tetragonal Ti₃In₂Al (#123), at the lattice parameters of Sc₃In₂Al
functional: rev-vdW-DF2
calculated band gap: 0.00 eV